Q: What does PBEsol give for Sr4CuAuAs2 (space group No. 123) (P4/mmm order with 33% unlike pairs)?
A: The ΔE relative to the P4/mmm ordered structure (100% unlike pairs) is 104.9 meV per atom.

Task: estimate the HSE06 result for TiNi4Zn2Ge (space group No. 123) (P4/mmm order with 33% unlike pairs) (remark: doubtful: it includes the strain energy of another functional's geometry).
Answer: ΔE relative to the P4/mmm ordered structure (100% unlike pairs) -54.63 meV per atom